Q: What does TASK give for ZrIr [Cmcm] (remark: not checked against measurements)?
A: The ballistic conductance per area (across the (111) plane) is 0.554 ×10¹⁵ S/m² and the ballistic conductance per area (mean over all planes) is 0.437 ×10¹⁵ S/m².

Task: estimate the HSE result for LaPtSi2 [Cmcm] (r2SCAN cell and atomic positions, with b > a > c).
Answer: ballistic conductance per area (across the (111) plane) 0.474 ×10¹⁵ S/m²

Task: estimate the HSE result for Pt5ZnP [P4/mmm] (r2SCAN-optimized geometry).
Answer: ballistic conductance per area (across the (001) plane) 0.462 ×10¹⁵ S/m², ballistic conductance per area (across the (100) plane) 0.477 ×10¹⁵ S/m², ballistic conductance per area (across the (110) plane) 0.481 ×10¹⁵ S/m², ballistic conductance per area (across the (101) plane) 0.482 ×10¹⁵ S/m² and ballistic conductance per area (across the (111) plane) 0.485 ×10¹⁵ S/m²

Q: What does r2SCAN with spin–orbit coupling give for Y3Ag3Ga8 [Immm] (r2SCAN-relaxed structure, a < b < c)?
A: The ballistic conductance per area (across the (111) plane) is 0.240 ×10¹⁵ S/m².

Task: estimate the r²SCAN result for W2CoB2 [Immm] (remark: not checked against measurements).
Answer: ballistic conductance per area (across the (111) plane) 0.730 ×10¹⁵ S/m² and ballistic conductance per area (mean over all planes) 0.710 ×10¹⁵ S/m²

Task: estimate the r2SCAN with spin–orbit coupling result for Ca7Ni4Sn13 [P4/m] (r2SCAN-optimized geometry).
Answer: ballistic conductance per area (across the (001) plane) 0.354 ×10¹⁵ S/m², ballistic conductance per area (across the (100) plane) 0.173 ×10¹⁵ S/m², ballistic conductance per area (across the (110) plane) 0.171 ×10¹⁵ S/m², ballistic conductance per area (across the (101) plane) 0.339 ×10¹⁵ S/m² and ballistic conductance per area (across the (111) plane) 0.326 ×10¹⁵ S/m²

Task: estimate the r2SCAN with spin–orbit coupling result for LiMg2Ga [Fm-3m] (r2SCAN structure).
Answer: ballistic conductance per area (across the (001) plane) 0.308 ×10¹⁵ S/m², ballistic conductance per area (across the (110) plane) 0.311 ×10¹⁵ S/m² and ballistic conductance per area (across the (111) plane) 0.310 ×10¹⁵ S/m²

Task: estimate the LAK result for BaZnGe [P63/mmc] (r2SCAN-optimized geometry).
Answer: ballistic conductance per area (across the (0001) plane) 0.0579 ×10¹⁵ S/m², ballistic conductance per area (across the (10-10) plane) 0.103 ×10¹⁵ S/m², ballistic conductance per area (across the (11-20) plane) 0.103 ×10¹⁵ S/m² and ballistic conductance per area (across the (10-11) plane) 0.0990 ×10¹⁵ S/m²

Task: estimate the r²SCAN result for K6ZnBi5 [Pmmn] (r²SCAN geometry, a < c < b setting) (remark: without dispersion, so weakly bound layers or chains may lie too far apart; its Fermi surface is small, so slight doping could change this greatly).
Answer: ballistic conductance per area (across the (111) plane) 0.0813 ×10¹⁵ S/m²

Q: What does r²SCAN give for Hf2In5 [P4/mbm] (r2SCAN-optimized geometry)?
A: The ballistic conductance per area (across the (001) plane) is 0.549 ×10¹⁵ S/m², the ballistic conductance per area (across the (100) plane) is 0.217 ×10¹⁵ S/m², the ballistic conductance per area (across the (110) plane) is 0.206 ×10¹⁵ S/m², the ballistic conductance per area (across the (101) plane) is 0.531 ×10¹⁵ S/m² and the ballistic conductance per area (across the (111) plane) is 0.514 ×10¹⁵ S/m².

Q: What does HSE give for SrAuCd [Pnma] (r2SCAN structure, axes b < a < c)?
A: The ballistic conductance per area (across the (111) plane) is 0.445 ×10¹⁵ S/m².

Task: estimate the LAK result for YHg [Pm-3m] (r2SCAN-optimized geometry).
Answer: ballistic conductance per area (across the (001) plane) 0.534 ×10¹⁵ S/m², ballistic conductance per area (across the (110) plane) 0.612 ×10¹⁵ S/m² and ballistic conductance per area (across the (111) plane) 0.637 ×10¹⁵ S/m²

Task: estimate the GGA-PBEsol result for lanthanum nickel borocarbide (LaNi2B2C) [I4/mmm] (r2SCAN-optimized geometry).
Answer: ballistic conductance per area (across the (001) plane) 0.452 ×10¹⁵ S/m², ballistic conductance per area (across the (100) plane) 0.699 ×10¹⁵ S/m², ballistic conductance per area (across the (110) plane) 0.686 ×10¹⁵ S/m², ballistic conductance per area (across the (101) plane) 0.675 ×10¹⁵ S/m² and ballistic conductance per area (across the (111) plane) 0.676 ×10¹⁵ S/m²

Task: estimate the TASK result for B1 tantalum carbide (remark: not checked against measurements).
Answer: ballistic conductance per area (across the (001) plane) 0.943 ×10¹⁵ S/m², ballistic conductance per area (across the (110) plane) 1.08 ×10¹⁵ S/m², ballistic conductance per area (across the (111) plane) 1.14 ×10¹⁵ S/m² and ballistic conductance per area (mean over all planes) 1.07 ×10¹⁵ S/m²

Q: What does r2SCAN with spin–orbit coupling give for AgCd [Pm-3m] (r2SCAN structure) (remark: the lattice has imaginary phonons at 295 K in one or more functionals)?
A: The ballistic conductance per area (across the (001) plane) is 0.829 ×10¹⁵ S/m², the ballistic conductance per area (across the (110) plane) is 0.804 ×10¹⁵ S/m² and the ballistic conductance per area (across the (111) plane) is 0.854 ×10¹⁵ S/m².

Task: estimate the r²SCAN result for lutetium tritelluride (LuTe3) [Cmcm] (r²SCAN geometry, a < c < b setting) (remark: without dispersion, so weakly bound layers or chains may lie too far apart).
Answer: ballistic conductance per area (across the (001) plane) 0.496 ×10¹⁵ S/m², ballistic conductance per area (across the (100) plane) 0.496 ×10¹⁵ S/m², ballistic conductance per area (across the (010) plane) 0.0225 ×10¹⁵ S/m², ballistic conductance per area (across the (110) plane) 0.489 ×10¹⁵ S/m², ballistic conductance per area (across the (101) plane) 0.415 ×10¹⁵ S/m² and ballistic conductance per area (across the (011) plane) 0.490 ×10¹⁵ S/m²